r2SCAN predicts that the neutral point defect $\mathrm{V_{O}}$ in black dioptase (CuSiO$_{3}$) (#148) (oxygen chemical potential at its upper limit) has a formation energy of 4.5 eV.
r2SCAN+rVV10 predicts that the neutral point defect $\mathrm{V_{La}}$ in rhombohedral rubidium lanthanum selenide RbLaSe$_{2}$ (#166) has a change of the net moment by a vacancy of 1 μB.
r2SCAN+U gives triclinic strontium copper cobalt oxide Sr$_{7}$Cu$_{8}$CoO$_{16}$ (#1) a calculated band gap of 0.3 eV.
r2SCAN gives tetragonal magnesium indium gallium sulfide MgInGaS$_{4}$ (#91) a formation energy of -1.0 eV/atom.
r2SCAN predicts that the neutral point defect $\mathrm{V_{O}}$ in pyrochlore La$_{2}$Ir$_{2}$O$_{7}$ (oxygen chemical potential at its upper limit) has a formation energy of 4.1 eV.
r2SCAN+D4 predicts that Nb3Te4S2 (C2/m) has a shear modulus of 23 GPa and a Young's modulus of 56 GPa.
r2SCAN gives the (021) surface of MgCoAl4 (Cmcm) a work function of 3.6 eV.
r2SCAN predicts that the (103) surface plane of tetragonal Li-Sc-Pt compound LiSc$_{4}$Pt$_{3}$ (#139) has a surface energy of 1.3 J/m2.
r2SCAN gives tetragonal Ti-Pd-Zn compound TiPd$_{4}$Zn$_{3}$ (#139) a volume of 14 Å³/atom.
r2SCAN+rVV10 gives the (110) surface plane of rock salt PbPo a surface energy of 0.4 J/m2.
r2SCAN+rVV10 predicts that cubic gadolinium magnesium oxide Gd$_{3}$MgO (#221) has a shear modulus of 42 GPa and a Young's modulus of 105 GPa.
PBEsol gives the (201) surface plane of tetragonal titanium germanide Ti$_{3}$Ge$_{2}$ (#127) a surface energy of 2.0 J/m2.